First-principles data

When the (101) surface of TaV4Mo5 (space group P4/mmm) (9.0 Å film) is calculated with PBEsol, the calculated band gap is 0.00 eV.
We ran SOGGA on Pb substituting for Ni in ZrNi2Si2 (space group I4/mmm) (1 in 10) and found that its density of states within about 0.4 eV of the Fermi level is 0.449 states/eV per atom.